Calculated properties

Task: estimate the harmonic transition-state theory on RPBE//rev-vdW-DF2 result for the reaction Rh(hfac)(CO)2* → Rh(CO)2* + hfac* on Rh(211) precovered with 5.6 Al per nm² (1.78 nm² cell, hfac: hexafluoroacetylacetonate) (remark: may be too fast, as any rise to the separated fragments isn't counted; DFT didn't follow the whole path).
Answer: log10 of the reaction probability per incident gas molecule at 300 °C -0.9

Task: estimate the harmonic transition-state theory on rev-vdW-DF2 result for CH3OH* → CH2OH* + H* on Mo(321) already carrying 3.0 × 10¹⁴ (CH3)3CN/cm² (1.67 nm² surface supercell) (remark: this method missed its lab check on clean surfaces' barriers; the layer has a lower arrangement that the search missed; the layer rearranges into a higher form than its reference, and a lower one may exist; the search may have missed a lower arrangement of the layer; any barrier to entering the layer is left out).
Answer: log10 of the reactive sticking coefficient at 300 °C, neglecting site blocking by the layer -3.2

Q: What does harmonic transition-state theory on optB88-vdW//rev-vdW-DF2 give for the reaction Ru(cod)(CO)3* → Ru(CO)3* + cod* on Ru(0001) precovered with 1.3 cod per nm² (1.59 nm² cell, cod: 1,5-cyclooctadiene) (remark: the same calculation in rev-vdW-DF2 missed its lab check on clean surfaces' barriers; only an estimate, as no saddle converged; may be too fast, as any rise to the separated fragments isn't counted)?
A: The log10 of the reactive sticking coefficient at 300 °C, neglecting site blocking by the layer is 0.0.

Q: What does harmonic transition-state theory on RPBE//rev-vdW-DF2 give for the splitting of surface-bound SiH4 into adsorbed SiH3 and one hydrogen adatom on the silicon-terminated (112) face of tetragonal MoSi2 precovered with 8.1 chlorine atoms per square nanometer (1.24 nm² surface supercell) (remark: the layer has a lower arrangement that the search missed; the surface itself rearranges; the layer rearranges into a higher form than its reference, and a lower one may exist; may include a further rebuilding of the surface; a lower path, on which other bonds change too, may exist)?
A: The log10 of the reactive sticking coefficient at 300 °C, neglecting site blocking by the layer is -22.3.